Calculated properties

hybrid DFT (HSE06) predicts that a substitutional Mn dopant (MnGe) in hexagonal-diamond Ge (P6₃/mmc) (1/48 substitution) (remark: doubtful: the moment doesn't fit the electron count, so bands are partly filled on this k-mesh) has a calculated electronic gap between occupied and empty levels of 0.000 eV, a total spin moment per cell of 3.5 μB and a maximum spin magnetic moment on a single atom of 3.936 μB.
DFT (PBEsol) predicts that rock-salt InN has a calculated electronic gap between occupied and empty levels of 0.000 eV.
DFT (r2SCAN) predicts that Sb substituting for Cu in stannite Cu2HgSiTe4 (I-42m) (1 in 8) has a calculated electronic gap between occupied and empty levels of 0.000 eV.
hybrid DFT (HSE06) gives Fe incorporated on the In sublattice (FeIn) (site 4 of 4) in In₂BAs₃ (P3m1) (1/16 substitution) (remark: doubtful: the moment doesn't fit the electron count, so bands are partly filled on this k-mesh) a calculated electronic gap between occupied and empty levels of 0.000 eV, a total spin moment per cell of 4.5 μB and a maximum spin magnetic moment on a single atom of 3.672 μB.
HSE06+D3(BJ) gives Cu incorporated on the Ag sublattice (CuAg) in AgSe₂O₅ (P-1) (1/4 substitution) a calculated electronic gap between occupied and empty levels of 1.662 eV, a total spin moment per cell of 0.000 μB and a maximum spin magnetic moment on a single atom of 0.739 μB.
DFT (LDA) predicts that In incorporated on the Hg sublattice (InHg) (site 3 of 4) in Hg₆SeTe₅ (P2) (1/12 substitution) has a calculated electronic gap between occupied and empty levels of 0.000 eV.
hybrid DFT (HSE06) gives F incorporated on the C sublattice (FC) in scandium carbide Sc₄C₃ (I-43d) (1/12 substitution) a calculated electronic gap between occupied and empty levels of 0.000 eV.
HSE12 predicts that Sc substituting for Cu (site 2 of 2) in Cu3Nb2O8 (P-1) (16.7% Sc) (remark: not the ground state) has a calculated electronic gap between occupied and empty levels of 2.724 eV, a total spin moment per cell of 4 μB and a maximum spin magnetic moment on a single atom of 0.790 μB.
DD-r²SCANH gives Ti incorporated on the Sc sublattice (TiSc) in orthorhombic perovskite ScAlO₃ (1/8 substitution) a calculated electronic gap between occupied and empty levels of 4.300 eV, a total spin moment per cell of 1 μB and a maximum spin magnetic moment on a single atom of 0.820 μB.
MGGAC predicts that P incorporated on the N sublattice (PN) (site 3 of 4) in scandium indium aluminum nitride ScInAl₆N₈ (C2/m) (doped with 12.5% phosphorus) has a calculated electronic gap between occupied and empty levels of 0.000 eV.
SCAN+rVV10 predicts that a neutral In vacancy (VIn) (site 5 of 6) in In₆PSb₅ (Cm) (calculated in a cell of 36 atoms) has a calculated electronic gap between occupied and empty levels of 0.000 eV.
HSE06+D3(BJ) predicts that In substituting for Bi (6-fold site) in laitakarite (Bi4Se3) (R-3m) (1 in 16) has a calculated electronic gap between occupied and empty levels of 0.029 eV.
hybrid DFT (HSE06) predicts that Hf incorporated on the Sc sublattice (HfSc) in Sc₂CrSbO₈ (Cmmm) (1/8 substitution) has a calculated electronic gap between occupied and empty levels of 0.000 eV, a total spin moment per cell of 5 μB and a maximum spin magnetic moment on a single atom of 1.793 μB.
hybrid DFT (HSE06) gives a neutral In vacancy (site 2 of 8) in In8As3Sb5 (R3m) (48-atom cell) a calculated electronic gap between occupied and empty levels of 0.000 eV and a maximum spin magnetic moment on a single atom of 0.092 μB.
DFT (LDA) predicts that a neutral Sn-on-Cd antisite in Pb2CdSnSe4 (P2/m) (32-atom cell) has a calculated electronic gap between occupied and empty levels of 0.000 eV.
PBEsol+U predicts that neutral antisite Fe on the P sublattice (FeP) in filled skutterudite ThFe₄P₁₂ (calculated in a cell of 34 atoms) has a calculated electronic gap between occupied and empty levels of 0.000 eV.
rev-vdW-DF2 gives ordered PdSe₀.₅S₁.₅ (P2₁) a calculated electronic gap between occupied and empty levels of 0.101 eV.
DFT (PBEsol) gives a neutral Hg vacancy (site 1 of 4) in Hg7STe6 (I-4m2) (28-atom cell) a calculated electronic gap between occupied and empty levels of 0.000 eV.
r²SCAN-L gives Sc substituting for Ga in SC16 GaAs (Pa-3) (1 in 16) a calculated electronic gap between occupied and empty levels of 0.081 eV.
HSE06+D3(BJ) predicts that WCl3Br (Immm) has a calculated electronic gap between occupied and empty levels of 1.105 eV.
DFT (PBEsol) gives Ge incorporated on the Bi sublattice (GeBi) in Bi₂SSe₂ (C2/m) (1/14 substitution) (remark: doubtful: the moment doesn't fit the electron count, so bands are partly filled on this k-mesh) a calculated electronic gap between occupied and empty levels of 0.000 eV.
HSE06+D3(BJ) predicts that a neutral P vacancy (VP) (next to 3 Al and 1 Ga) in gallium aluminum phosphide GaAl₂P₃ (P3m1) (calculated in a cell of 24 atoms) has a calculated electronic gap between occupied and empty levels of 0.000 eV.
M06-SX predicts that a neutral In vacancy (VIn) (site 6 of 6) in In₆N₅As (P3m1) (calculated in a cell of 36 atoms) (remark: doubtful: the moment doesn't fit the electron count, so bands are partly filled on this k-mesh) has a calculated electronic gap between occupied and empty levels of 0.000 eV, a total spin moment per cell of 1.498 μB and a maximum spin magnetic moment on a single atom of 0.529 μB.
hybrid DFT (HSE06) predicts that Ir incorporated on the Mg sublattice (IrMg) in pseudobrookite-type MgTi₂O₅ (1/6 substitution) has a calculated electronic gap between occupied and empty levels of 0.000 eV.